DFT results

Crystal, Space group, System, Functional, Remark, Formation enthalpy [eV]
Ni4SrSbAs2, P4/mmm, "neutral Ni-on-As antisite, 32-atom cell, chemical potentials of the pure elements", MACE-MPA-0 (machine-learned potential), -, 1.7
Co9Se8, I4/mmm, "neutral Se vacancy (4-fold site), 34-atom cell, Se-rich", rev-vdW-DF2, doubtful: it includes the strain energy of another functional's geometry, 3.5
ScSi2TaO8, I-4, "neutral missing O atom (site 2 of 2), 24-atom cell, chemical potentials of the pure elements", GGA-PBEsol, -, 5.4
SrPtNiGa2, P4/nmm, "neutral Sr interstitial, 30-atom cell, from the pure elements", r2SCAN+SOC, doubtful: it includes the strain energy of another functional's geometry, 3.5